* monoclinic hafnia, B_Hf, charge +1, spin 1, about C1 symmetry, nucleus: Hf with 7 O at 2.03 to 2.20 Å, 4.39 Å from the atom with the most spin: PBEsol on HSE06 geometries (remark: a lower, rearranged state exists; the isotropic part lacks core polarization) Hf-177 isotropic HFCC -10.4 MHz, dipolar ¹⁷⁷Hf hyperfine coupling constant T (A∥ = a_iso + 2T) -0.33 MHz
* HZO (space group Pc), Cu_Hf, polar orthorhombic phase, Hf and Zr in alternate (001) planes, charge +1, spin 2, about C1 symmetry, nucleus: Hf with 7 O at 2.09 to 2.21 Å, 3.82 Å from the atom with the most spin: HSE06 hybrid DFT (remark: hardly checked against measurements for such a metal; this charge is never the stable one; a lower, rearranged state exists; the isotropic part lacks core polarization) Hf-177 isotropic HFCC -5.16 MHz, dipolar ¹⁷⁷Hf hyperfine coupling constant T (A∥ = a_iso + 2T) 0.11 MHz